r2SCAN+rVV10 predicts that In2GaTe4Br (C2, No. 5) has a net magnetization of 0.00 μ_B/atom.

r2SCAN meta-GGA gives SrInRuO5 (Pna21, No. 33) a ΔH_f of -1.89 eV per atom.

r2SCAN meta-GGA gives Cu4MoO5 (P4212, No. 90) a calculated E_g (direct) of 0.95 eV.

r2SCAN+rVV10 gives BiCuSe2 (Pnma) a mass density of 7.28 g/cc and an energy of cohesion of 3.33 eV per atom.

r2SCAN meta-GGA gives ZnAlGeN3 (I-42d, No. 122) a net magnetization of 0.00 μ_B/atom.

HSE06+D3 gives V2OCl4 (P-1) a ΔH_f of -1.88 eV per atom.

r2SCAN meta-GGA gives K2Na3B3 (P6/mmm, No. 191) a ΔH_f of 0.13 eV per atom.

r2SCANh gives AgZn2InS4 (P-3m1, No. 164) a ΔH_f of -0.79 eV per atom.